First-principles data

Si: silicon with 3 B added and 1 Si removed, in charge state −1, structure 51d5ba by PBEsol -> energy from the start 0.00 eV
HfO2: the (−111) surface of monoclinic HfO2 with 3 O and 2 H added, structure bb1f90 by r2SCAN -> energy from the start -2.25 eV
Al2O3: α-Al2O3 with 1 F and 2 O added, in charge state −1, structure e72425 by r2SCAN -> energy from the start -0.86 eV
SiC: 4H-SiC with 3 C added and 1 Si removed, structure ae4ff3 by PBEsol -> energy from the start -1.11 eV
ZrO2: monoclinic ZrO2 with 1 C and 2 Si added, and 2 Zr removed, structure bc2750 by PBEsol -> energy from the start -0.93 eV
Cu: the Cu(100) surface with 1 Cu, 1 O and 1 H added, structure 0b3895 by r2SCAN -> energy from the start -1.25 eV
SiO2: α-quartz with 2 N, 1 P and 1 H added, and 1 O and 1 Si removed, in charge state +1, structure 91e1f6 by PBEsol -> energy from the start -2.62 eV
Ge: germanium with 1 B, 1 Sn and 2 H added, and 3 Ge removed, in charge state −1, structure 3018ac by PBEsol -> energy from the start 0.73 eV
AlN: AlN with 1 Sc and 2 H added, and 1 Al removed, in charge state +2, structure cb8990 by PBEsol -> energy from the start -0.61 eV
In2O3: In2O3 with 1 Ga, 1 O and 1 H added, and 1 In removed, in charge state +1, structure 4b1d72 by r2SCAN -> energy from the start -0.46 eV
TiN: the TiN(001) surface with 2 Al added and 1 N removed, structure 2d5180 by PBEsol -> energy from the start 2.24 eV